[r2SCAN] NiSi₂ in Fm3̄m, sheared by +6.75% between the [110] and [001] axes: mean distance to the nearest neighbour = 2.294 Å, shortest distance from Ni to its first shell of neighbours = 2.294 Å, longest distance from Ni to its first shell of neighbours = 2.368 Å